First-principles data

* cubic CaZn (space group Pm-3m): vdW-DF3-opt2 near-Fermi-level density of states (DOS, window half-width ≈ 0.4 eV) 0.696 states/eV per atom
* Ti5In3 (space group P63/mcm): DFT (PBEsol) near-Fermi-level density of states (DOS, window half-width ≈ 0.4 eV) 1.180 states/eV per atom
* trigonal Nb2Re2S5Te3 (space group P3m1), -1% biaxial strain parallel to (0001): rev-vdW-DF2 near-Fermi-level density of states (DOS, window half-width ≈ 0.4 eV) 0.703 states/eV per atom, energy difference ΔE with respect to the unstrained lattice 1.535 meV atom⁻¹, average in-plane stress (tensile positive) -1.377 GPa
* Sr6LiMgIn4 (space group C2/m): DFT (r2SCAN) near-Fermi-level density of states (DOS, window half-width ≈ 0.4 eV) 0.669 states/eV per atom
* Mg5ZrTa3 (space group C2/m), C2/m order with 50% unlike pairs: DFT (r2SCAN) near-Fermi-level density of states (DOS, window half-width ≈ 0.4 eV) 0.545 states/eV per atom, ΔE vs. Imm2 order 1.758 meV atom⁻¹
* orthorhombic Mg3NbO4 (space group Cmmm): TASK near-Fermi-level density of states (DOS, window half-width ≈ 0.4 eV) 0.294 states/eV per atom
* monoclinic Ta5S8 (space group C2/m): r2SCAN+D3(BJ) near-Fermi-level density of states (DOS, window half-width ≈ 0.4 eV) 0.316 states/eV per atom
* Cu2Al9 (space group P21/c), +4.5% shear strain between [010] and [100]: AM05 near-Fermi-level density of states (DOS, window half-width ≈ 0.4 eV) 0.343 states/eV per atom